Computed values

(112̄0) hexagonal CdSe surface, 6.5 Å film by HSE06@PBE → electron affinity (EA) 3.80 eV [expt.: CdSe (P63mc): electron affinity 4.95 eV (approximate value)]